Relaxed structures from a DFT study of HfCp(NMe2)3 adsorbed on a free monolayer of h-BN

They can include metastable forms and reference structures, such as a clean host or a free molecule. Learned potentials proposed many of the starting structures, and made any amorphous part.

A slab (B25C11H23HfN28), relaxed in r2SCAN+rVV10 with the first atom held:
88
Lattice="12.5026 0 0 -6.2513 10.8276 0 0 0 24" pbc="T T F"
B 0 1.444 5.028
N 1.251 0.722 5.04
N 11.253 0.722 5.034
B 10.004 1.444 5.046
N 0 2.888 5.032
N 2.501 2.888 5.039
N 10.003 2.888 5.044
B -1.25 3.61 5.047
B 1.251 3.609 5.039
B 3.751 3.61 5.041
N 1.251 5.053 5.05
N 3.752 5.053 5.024
B 2.502 5.775 5.043
N 3.752 0.722 5.073
N 6.253 0.722 5.08
N 8.753 0.723 5.065
B 2.501 1.444 5.05
B 5.001 1.444 5.074
B 7.503 1.445 5.069
N 5.002 2.888 5.063
N 7.502 2.888 5.074
B 6.252 3.61 5.072
B 8.753 3.61 5.069
N -1.249 5.054 5.07
N 6.252 5.054 5.077
N 8.753 5.054 5.09
B -2.5 5.776 5.09
B 0.001 5.775 5.066
B 5.002 5.776 5.058
B 7.502 5.776 5.095
N -2.5 7.219 5.104
N 0.001 7.219 5.077
N 2.501 7.219 5.06
N 5.002 7.219 5.079
N 7.502 7.219 5.109
B -3.75 7.941 5.108
B -1.25 7.941 5.093
B 1.252 7.941 5.06
B 3.752 7.941 5.078
B 6.251 7.942 5.1
N -3.75 9.385 5.098
N -1.249 9.384 5.091
N 1.251 9.384 5.064
N 3.751 9.384 5.074
N 6.252 9.385 5.092
B -5.001 10.106 5.077
B -2.5 10.107 5.089
B 0.001 10.106 5.079
B 2.503 10.105 5.067
B 5.001 10.107 5.075
H 10.925 1.897 7.529
H 4.092 5.875 7.518
H 0.186 0.388 7.573
H 7.784 0.051 7.668
H 1.272 8.216 7.668
H 6.227 6.947 8.063
H 2.586 6.505 8.188
H 9.414 1.593 8.397
C 3.629 6.297 8.42
C 12.34 0.009 8.543
C 10.498 1.493 8.457
C 1.365 8.841 8.543
C 1.496 10.246 8.543
H 6.423 9.8 8.622
N 10.895 0.117 8.664
N 4.331 7.481 8.867
C 5.74 7.154 9.03
H 3.658 5.503 9.184
H 0.356 0.587 9.324
H 10.853 2.145 9.273
H 6.283 7.961 9.525
Hf 3.682 9.332 9.497
H 5.863 6.254 9.653
C 1.387 8.396 9.888
C 1.601 10.675 9.888
H 7.979 0.865 10.225
H 1.323 7.371 10.22
C 1.528 9.531 10.721
H 11.325 0.591 11.303
N 4.653 9.364 11.296
H 4.344 7.321 11.663
H 1.585 9.526 11.799
C 5.059 10.568 11.987
C 4.643 8.228 12.193
H 6.066 10.461 12.418
H 5.641 8.052 12.624
H 4.381 10.816 12.821
H 3.951 8.372 13.039

A slab (B25C11H23HfN28), relaxed in r2SCAN+rVV10 with the first atom held:
88
Lattice="12.5026 0 0 -6.2513 10.8276 0 0 0 24" pbc="T T F"
B 0 1.444 5.028
N 1.251 0.721 5.041
N 3.752 0.721 5.027
N 6.252 0.721 4.989
N 8.752 0.721 4.952
N 11.253 0.721 5.007
B 2.501 1.443 5.033
B 5.002 1.443 5.007
B 7.503 1.442 4.97
B 10.003 1.443 4.985
N 0.001 2.887 5.021
N 2.501 2.887 5.02
N 5.002 2.886 5.004
N 7.503 2.886 4.983
N 10.003 2.886 4.998
B -1.249 3.609 5.014
B 1.251 3.609 5.007
B 3.751 3.609 5.01
B 6.251 3.609 4.994
B 8.755 3.608 4.993
N -1.249 5.053 5.002
N 1.252 5.052 4.977
N 3.752 5.052 5.004
N 6.252 5.052 5.005
N 8.753 5.052 5.01
B -2.498 5.773 5.014
B 0.001 5.774 4.98
B 2.502 5.774 4.989
B 5.002 5.774 5.012
B 7.502 5.773 5.016
N -2.5 7.217 5.019
N 0.001 7.218 4.968
N 2.502 7.218 4.987
N 5.002 7.218 5.019
N 7.503 7.217 5.034
B -3.75 7.94 5.031
B -1.249 7.939 4.997
B 1.252 7.939 4.976
B 3.752 7.94 5.004
B 6.252 7.939 5.032
N -3.75 9.383 5.039
N -1.25 9.383 5.006
N 1.251 9.383 4.977
N 3.752 9.384 4.998
N 6.252 9.383 5.035
B -5.001 10.105 5.041
B -2.5 10.105 5.026
B 0.001 10.105 4.989
B 2.502 10.105 4.974
B 5.002 10.105 5.014
H 9.92 0.679 7.537
H 7.619 3.668 7.476
H -0.792 6.848 7.54
H 0.491 4.795 7.56
H 8.539 6.167 7.742
H 8.508 1.678 7.9
C 9.354 1.159 8.349
C 7.74 4.201 8.406
C 8.216 5.523 8.546
C 0.168 4.627 8.598
C -1.082 6.646 8.581
H -0.514 0.986 8.741
H 0.146 3.546 8.76
H -2.046 7.12 8.762
N -1.13 5.228 8.853
H 8.961 0.343 8.978
N 10.194 2.058 9.11
H -0.337 7.149 9.218
H 0.945 5.049 9.254
C 11.36 1.323 9.58
C 7.452 3.697 9.699
Hf 9.951 4.021 9.684
H 7.082 2.708 9.926
C 8.23 5.838 9.925
H 11.061 0.423 10.139
H -0.531 1.936 10.243
H 8.559 6.768 10.365
C 7.753 4.71 10.638
H -0.442 5.532 11.486
N -1.755 3.904 11.559
H 7.65 4.636 11.71
H 9.543 2.236 11.993
C -0.844 4.819 12.208
C 10.22 2.933 12.496
H 0.001 4.284 12.668
H 11.025 2.337 12.951
H -1.335 5.389 13.013
H 9.665 3.409 13.32
